Simulation summary

SnCdSe₂ (space group Pmmn), fixed SnZnSe₂ cell; optPBE-vdW; theoretical band gap 0.00 eV
Ba₂Zn₃ (space group Immm); BLYP; theoretical band gap 0.00 eV
Sb2S2Te (space group Cm); r2SCAN0; theoretical band gap 1.40 eV
Au₂TiAl (space group P4/mmm); HISS; theoretical band gap 0.00 eV
rocksalt columbium carbide (space group Fm3̄m), ε_[111] = +1.5%, uniaxial; optB88-vdW; theoretical band gap 0.00 eV; vs observed: unstrained NbC (NaCl type, Fm-3m): band gap = 0 eV (a metal, no gap)
Hf₂ZrNi₄Sb₄ (space group I4̄2m); r2SCAN; theoretical band gap 0.80 eV
cubic spinel cadmium indium oxide; r2SCAN+rVV10; theoretical band gap 1.56 eV
RbScGeBr6 (space group P312); HSE06; theoretical band gap 3.87 eV
ordered Ga₀.₆Al₀.₄P₀.₂As₀.₈ (space group R3m), fixed In₃Al₂PAs₄ cell; PBEsol (remark: doubtful: the gap is so narrow that the bands may be crossed or inverted); theoretical band gap 0.14 eV
YHfCu (space group P4/nmm); PBEsol; theoretical band gap 0.00 eV
rhombohedral BaTiO3 (space group R3m), +1% uniaxial strain along [11-20]; DD-PBE0; theoretical band gap 3.66 eV; vs observed: BaTiO3 (P4mm): band gap = 3.2 eV (undoped)
Zr₂PdNiCu₂In₂ (space group P4̄m2); PBEsol; theoretical band gap 0.00 eV
Sr₂Ru₄GaGeAs₂ (space group Amm2); LDA; theoretical band gap 0.00 eV
wurtzite zinc monosulfide, +2% (101̄0) biaxial strain, out-of-plane dimension fixed; HSE06; theoretical band gap 3.04 eV; vs observed: unstrained ZnS (2H, P63mc): band gap = 3.91 eV (2 K, gap at Gamma)
ordered InP₀.₂₅As₀.₇₅ (space group Pmm2); HSE06; theoretical band gap 0.62 eV
Al₃Ni₂ (space group Immm), biaxial ε_∥ = +2%, (100) plane; LDA; theoretical band gap 0.00 eV